Simulation summary

formula; case; theory; remark; optical effective mass (undoped host with as many electrons in rigid bands) [m_e]; unscreened plasma energy (undoped host with as many electrons in rigid bands) [eV]
bulk AlAs (F-43m) in which Se substitutes for 6.25% of the As (N_Se = 1.4×10²¹ cm⁻³); without spin-orbit coupling, periodic arrangement of neutral dopant atoms, undoped bulk r2SCAN cell dimensions; TASK on r²SCAN geometries; the same calculation in HSE06 missed its lab check; 0.421; 2.11